## CaCdZn (No. 46), (010) surface plane, 16.0 Å thin film
PBE results
work function: 2.87 eV

## B1 germanium carbide, (001) surface plane, 19.5 Å thin film
r²SCAN results
work function: 4.61 eV

## S-MgCuAl$_2$, (001) surface plane, 3.6 Å thin film
PBEsol results
work function: 4.16 eV

## HfNbS4 (P2/m), sheet, 1 layer
PBEsol results
work function: 5.44 eV

## half-Heusler NiMnSb (No. 216), (110) surface plane, 10.4 Å thin film
PBEsol results
work function: 4.55 eV

## D022-TiGa3 (I4/mmm), (100) surface, 3.8 Å film
PBE results
work function: 4.06 eV

## SnSi$_2$CGe$_2$ (No. 44), (100) surface plane, 5.4 Å thin film
PBE results
work function: 4.64 eV

## CuSnO$_2$ (No. 99), ultrathin sheet, 2L
vdW-DF2 results
remark: doubtful
work function: 5.55 eV

## Fe (Fm-3m), (001) surface, 13.6 Å film
r2SCAN+rVV10 results
remark: doubtful
work function: 5.06 eV
experiment: Fe (bcc, Im-3m): work function = 4.68 eV (single crystal, (001) face)

## Ba$_2$Ag$_2$CS (No. 187), (11$\bar{2}$0) surface plane, 8.5 Å thin film
LDA results
work function: 3.42 eV

## NiCu2Al (F-43m), (110) surface, 6.0 Å film
PBE results
work function: 4.81 eV

## ScVGe$_4$ (No. 22), (110) surface plane, 4.4 Å thin film
PBE results
work function: 4.13 eV

## B20 nickel monosilicide, (001) surface plane, 6.7 Å thin film
PBEsol results
work function: 4.69 eV
experiment: NiSi (Pnma): work function = 4.82 eV

## ruthenium monoaluminide, slab model of the (110) surface, roughly 8 Å in thickness, outermost Al sites occupied by Ta
r²SCAN results
work function: 5.03 eV

## MoP2 (C2/m), (100) surface, 3.7 Å film
LDA results
work function: 4.86 eV

## LaY (No. 156), (11$\bar{2}$0) surface plane, 7.4 Å thin film
r²SCAN results
work function: 2.79 eV

## AuAg3 (P63/mmc), (0001) surface, 9.6 Å film
WC results
work function: 4.65 eV

## Au3In2Ga4 (P-3m1), (0001) surface, 10.8 Å film
PBE results
work function: 3.95 eV

## Ga$_3$Te$_2$Se, Te-site Cl (site 4 of 4) in a sheet, 1-in-12 replacement
PBEsol results
remark: doubtful: the k-mesh, or the interpolation on it, may be too coarse
work function: 3.72 eV

## TiAl (P-3m1), (10-10) surface, 7.7 Å film
PBE results
work function: 3.96 eV

## TiNb$_2$N$_3$ (No. 63), (010) surface plane, 7.6 Å thin film
vdW-DF-C09 results
work function: 3.36 eV

## B2 VFe, (110) surface plane, 4.0 Å thin film
PBEsol results
work function: 4.69 eV

## CuIn$_4$ (No. 68), (110) surface plane, 11.0 Å thin film
r2SCAN+rVV10 results
work function: 4.22 eV

## L21 Ru$_2$FeSn, (110) surface plane, 4.3 Å thin film
PBEsol results
work function: 4.66 eV

## Y3Ag2, (100) film, about 8 Å thick, with Li for the outermost Ag
LDA results
work function: 3.34 eV

## TaMoCo2 (Pmmm), (110) surface, 6.5 Å film
PBE results
work function: 4.42 eV

## PdAgCuIn (No. 156), (11$\bar{2}$0) surface plane, 6.1 Å thin film
PBE results
work function: 4.16 eV

## CoFe (No. 65), (100) surface plane, 8.3 Å thin film
PBE results
work function: 3.67 eV

## GaSbTe$_3$ (No. 160), ultrathin sheet, 1-layer slab
LDA results
remark: doubtful
work function: 4.84 eV

## yttrium monoantimonide, slab model of the (001) surface, roughly 9 Å in thickness, outermost Y sites occupied by La
HSE06 results
remark: doubtful: the step to a band edge, which was taken from another method's bands, may not hold here
work function: 3.44 eV

## Sn (Fm-3m), (110) surface, 8.4 Å film
r²SCAN results
work function: 4.06 eV
experiment: Sn (phase not stated): work function = 4.42 eV (relatively uncertain value, contact potential difference)

## Ta$_3$CN$_2$ (No. 38), (010) surface plane, 18.3 Å thin film
PBE results
work function: 4.09 eV